crystal; case; functional; remark; net Ru gain per ALD cycle at a substrate temperature of 400 °C [atoms/nm²]
Ru deposition on an Ru(10-11) substrate by thermal ALD with sequential exposures to Ru(C(CH2)3)(CO)3 and NH3; doses: 10 Pa for 2 s then 100 Pa for 10 s, with 5 s purges, tmm: trimethylenemethane; a mean-field microkinetic model on optB88-vdW//rev-vdW-DF2 (worse than guessing on published processes); "this model missed its lab check; the model has no sink for the precursor's carbon, so any that stays limits growth; self-limited growth"; 3.0